DFT results

With r2SCAN+U, we obtain for K2CoF5 (P4/mmm) a mean atomic volume of 16.8 Å³/atom. Calculations on orthorhombic TiNbV (Fmm2) with r2SCAN meta-GGA yield a mean atomic volume of 16.5 Å³/atom. Calculations on beta-YF3-type lutetium fluoride with r2SCAN meta-GGA yield a mean atomic volume of 11.6 Å³/atom. With r2SCAN+rVV10, we obtain for BaCuVSe4 (I-4) a mean atomic volume of 24.9 Å³/atom.